r²SCAN predicts that Al1 P3 Si1 (Pnma) has a share of the heat-carrying phonons' scattering that is by four-phonon collisions at 300 K by the Boltzmann equation in r2SCAN of 6 %.

r2SCAN+rVV10 predicts that CsBaI3 (Pnma) (temperature: 300) has a share of the heat-carrying phonons' scattering that is by four-phonon collisions at 300 K by the Boltzmann equation in r2SCAN of 10 % and a free path beyond which half of the heat is carried at 300 K by the Boltzmann equation in r2SCAN of 10.2 nm.

r²SCAN predicts that La1 N2 Pa1 Se1 (Amm2) (temperature: 300) has a share of the heat-carrying phonons' scattering that is by four-phonon collisions at 300 K by the Boltzmann equation in r2SCAN of 6 % and a free path beyond which half of the heat is carried at 300 K by the Boltzmann equation in r2SCAN of 33.6 nm.

r²SCAN predicts that Br1 Ca1 N1 Zn1 (Cmcm) (temperature: 300) has a share of the heat-carrying phonons' scattering that is by four-phonon collisions at 300 K by the Boltzmann equation in r2SCAN of 12 % and a free path beyond which half of the heat is carried at 300 K by the Boltzmann equation in r2SCAN of 34.8 nm.

r²SCAN predicts that O6 Pt1 Rh2 Sr1 (C2/m) (temperature: 300) has a share of the heat-carrying phonons' scattering that is by four-phonon collisions at 300 K by the Boltzmann equation in r2SCAN of 6 % and a free path beyond which half of the heat is carried at 300 K by the Boltzmann equation in r2SCAN of 38.6 nm.

r²SCAN gives alpha-AlF3 (R-3c) (temperature: 300) a share of the heat-carrying phonons' scattering that is by four-phonon collisions at 300 K by the Boltzmann equation in r2SCAN of 7 % and a free path beyond which half of the heat is carried at 300 K by the Boltzmann equation in r2SCAN of 12.8 nm.

r²SCAN predicts that Ba3 Cu8 La1 P15 (C2/c) (temperature: 300) has a share of the heat-carrying phonons' scattering that is by four-phonon collisions at 300 K by the Boltzmann equation in r2SCAN of 4 % and a free path beyond which half of the heat is carried at 300 K by the Boltzmann equation in r2SCAN of 108.5 nm.

r²SCAN predicts that ferroelectric orthorhombic ZrO2 (temperature: 300) has a share of the heat-carrying phonons' scattering that is by four-phonon collisions at 300 K by the Boltzmann equation in r2SCAN of 3 % and a free path beyond which half of the heat is carried at 300 K by the Boltzmann equation in r2SCAN of 33.3 nm.